First-principles data

Calculations on NbTlO$_{2}$Cl$_{2}$ (Amm2) with r²SCAN+rVV10 yield a compression modulus of 59 GPa.

With r2SCAN, we obtain for ScAsS (P$\bar{3}$m1) a compression modulus of 27 GPa.

Calculations on Pb$_{3}$Tm$_{5}$Ge (P6$_{3}$/mcm) with PBEsol yield a compression modulus of 69 GPa.

With r²SCAN+rVV10, we obtain for Al$_{2}$CdSiN$_{4}$ (Cmc2$_{1}$) a compression modulus of 200 GPa.

With PBEsol, we obtain for TiGeAs (P4/nmm) a compression modulus of 126 GPa.

Calculations on Sn$_{3}$RuLa (Pm$\bar{3}$n) with r2SCAN yield a compression modulus of 95 GPa.

With r2SCAN, we obtain for HfSc$_{2}$B$_{4}$N (R$\bar{3}$m) a compression modulus of 218 GPa.

Calculations on HfScCAs (P6$_{3}$mc) with r²SCAN+rVV10 yield a compression modulus of 150 GPa.

Calculations on LiCm7O12 (R-3) with r2SCAN yield a compression modulus of 143 GPa.

Calculations on ZnSi$_{2}$Se (R3m) with r2SCAN yield a compression modulus of 77 GPa.

Calculations on TiMnGdNaO$_{6}$ (Pc) with r2SCAN yield a compression modulus of 192 GPa.

With r²SCAN+U, we obtain for CuCsF$_{3}$ (I4/mcm) a compression modulus of 38 GPa.

With r²SCAN+rVV10, we obtain for GeSi$_{3}$S$_{8}$ (P$\bar{4}$) a compression modulus of 31 GPa.

Calculations on Cr$_{2}$Ag$_{2}$O$_{7}$ (P$\bar{1}$) with r2SCAN yield a compression modulus of 44 GPa.

With r²SCAN+rVV10, we obtain for Be$_{2}$MgSe$_{3}$ (Cc) a compression modulus of 69 GPa.

Calculations on HfPo$_{7}$O$_{16}$ (C2/c) with r2SCAN yield a compression modulus of 48 GPa.

Calculations on Ca3MgNi8O16 (Pm) with r2SCAN yield a compression modulus of 190 GPa.

Calculations on PtIrRa$_{6}$ (R3) with r2SCAN yield a compression modulus of 11 GPa.

With r2SCAN, we obtain for YBi2AlO6 (R3) a compression modulus of 90 GPa.

Calculations on VTl$_{5}$O$_{5}$ (P1) with r²SCAN+rVV10 yield a compression modulus of 27 GPa.

With r2SCAN, we obtain for BeCaGe (P6$_{3}$/mmc) a compression modulus of 64 GPa.

Calculations on Al$_{3}$Cu$_{13}$ (Amm2) with r2SCAN yield a compression modulus of 152 GPa.

With r²SCAN+rVV10, we obtain for W$_{2}$TaTlTe$_{6}$ (P$\bar{6}$2m) a compression modulus of 35 GPa.

Calculations on CaMgO$_{4}$ (R$\bar{3}$) with r²SCAN+rVV10 yield a compression modulus of 120 GPa.

Calculations on V$_{2}$TiCrRbO$_{8}$ (Cm) with r²SCAN+U yield a compression modulus of 60 GPa.

Calculations on In$_{3}$As$_{2}$P (I$\bar{4}$m2) with r²SCAN+rVV10 yield a compression modulus of 64 GPa.

With PBEsol, we obtain for DyCuZnGa2 (I4mm) a compression modulus of 97 GPa.

Calculations on HfTiO2 (Imm2) with r²SCAN+U yield a compression modulus of 234 GPa.

With r2SCAN, we obtain for BaCaZn2O4 (Cm) a compression modulus of 107 GPa.

Calculations on SeS (P3$_{2}$21) with r²SCAN+D4 yield a compression modulus of 16 GPa.

Calculations on Al$_{2}$In$_{2}$ZnHg$_{3}$Cs$_{4}$Te$_{12}$ (C2/c) with r2SCAN yield a compression modulus of 21 GPa.

With r2SCAN, we obtain for Hf$_{4}$NH$_{5}$ (R3m) a compression modulus of 174 GPa.